compound & space group & case & method & remark & calculated bandgap energy [eV] \\
\hline
(110) BaIrP surface & Cmce & 9.1 Å film & r2SCAN+rVV10 & - & 0.00 \\
TaMo & C2/m & - & MS0 & - & 0.00 \\
(001) Au$_{6}$Cu$_{5}$In surface & P2/m & 6.6 Å film & HSE06 & - & 0.00 \\
Co4PdPt2Mn2 & C2/m & - & HSE06 & - & 0.00 \\
La$_{2}$YScO$_{6}$ & R3 & - & HSE06 & - & 5.63 \\
La5FeAg2 & Pbam & (010) surface, 6.1 Å film & HSE06 & - & 0.00 \\
TiMn2O6 & P-31m & (10-10) surface, 16.5 Å film & HSE06 & not the ground state & 1.64 \\
PdNiZnIn & F-43m & - & r²SCAN & - & 0.00 \\
Sc$_{2}$ZnAl$_{3}$ & P6$_{3}$/mmc & - & PBEsol & - & 0.00 \\
TaPt$_{2}$ & - & (001)-oriented film, about 10 Å thick, with Ni for the outermost Pt & HSE06 & - & 0.00 \\
In$_{5}$AlP$_{6}$ & R3 & - & PBEsol & - & 1.01 \\
GdCd3 & P63/mmc & (0001) surface, 4.9 Å film & HSE06 & - & 0.00 \\